First-principles data

compound & space group & method & principal component of the electric field gradient at the vanadium site [×10²¹ V/m²] & EFG asymmetry parameter η at the V site & size of the V NMR quadrupolar coupling C$_Q$ [MHz] & highest-frequency V NQR line [MHz] & principal component of the electric field gradient at the tellurium site [×10²¹ V/m²] & EFG asymmetry parameter η at the Te site \\
\hline
orthorhombic Rb$_3$VTe$_2$Se$_2$ & Fmm2 & r²SCAN+rVV10 & -1.34 & 0.21 & 1.68 & 0.359 & 13.1 & 0.73 \\